We ran WC on the (001) face of rocksalt BaSe (thickness t = 9.9 Å) (remark: doubtful: it includes the strain energy of another functional's geometry) and found that its surface energy per unit area is 0.3 J/m².